With rev-vdW-DF2, we obtain for SiHN(C(CH3)(NCH3))(CH3) adsorbed at the (111) facet of Ir a shortest bond from adsorbate N to surface Ir of 2.09 Å, a shortest bond from adsorbate Si to surface Ir of 2.30 Å, a longest C-N bond length within the adsorbate of 1.49 Å, a C-C bond length within the adsorbate of 1.50 Å, a N-Si bond length within the adsorbate of 1.94 Å and a Si-H bond length within the adsorbate of 1.51 Å.